DFT results

formula & space group & functional & Voigt–Reuss–Hill shear modulus [GPa] & Hill Young's modulus E_H [GPa] & c11 [GPa] & c12 [GPa] & c44 [GPa] \\
\hline
MgNbFeAl & #216 & r²SCAN & 67.82 & 176.9 & 218.2 & 117.0 & 82.51 \\